Calculated properties

Within DFT-PBE, GeAs2S2Te2 (Imm2) is found to have a formation energy of 0.03 eV/atom.